Computed values

When Ta2Pd [P4/nmm, No. 129] is calculated with PET-OMat-S (machine-learned potential), the E_f is -0.26 eV/atom.